DFT results

r2SCAN predicts that TbHoAl4 [F-43m] (remark: 4f moments left out) has a net moment of 0.00 μB per atom. PBE gives NaScSi2O6 [C2/c] a net moment of 0.00 μB per atom. r2SCAN gives F1 Na1 O2 Ti1 [Pnma] a net moment of 0.00 μB per atom. r2SCAN predicts that Ba2 Cu1 O4 Pd1 [Pmmm] has a net moment of 0.00 μB per atom. HSE06 predicts that Ba2 Ca1 O6 Te1 [Fm-3m] has a net moment of 0.00 μB per atom. r2SCAN gives F4 La1 Rb1 [Pnma] a net moment of 0.00 μB per atom. r2SCAN predicts that brucite (Mg(OH)2) has a net moment of 0.00 μB per atom. HSEsol predicts that B2 Cd1 Te4 [I-4] has a net moment of 0.00 μB per atom. r2SCAN predicts that Cd2 Ni3 S2 [R-3m] has a net moment of 0.00 μB per atom. r2SCAN+rVV10 gives MnSiN2 [P-4m2] a net moment of 0.00 μB per atom. r2SCAN+rVV10 gives Li2SrAs2 [P21/m] a net moment of 0.00 μB per atom. r2SCAN gives Ag10 Cd3 Gd5 Mg2 [I4/mmm] a net moment of 1.93 μB per atom. r2SCAN gives B3 Ba4 N6 Na1 [Im-3m] a net moment of 0.00 μB per atom. r2SCAN gives Ir1 O6 Sr2 Y1 [P21/c] a net moment of 0.20 μB per atom. r2SCAN+D4 gives As4 S3 Se1 Te1 [P21] a net moment of 0.00 μB per atom. r2SCAN predicts that As2 Ca1 Ce1 Rh1 [P63mc] has a net moment of 0.00 μB per atom.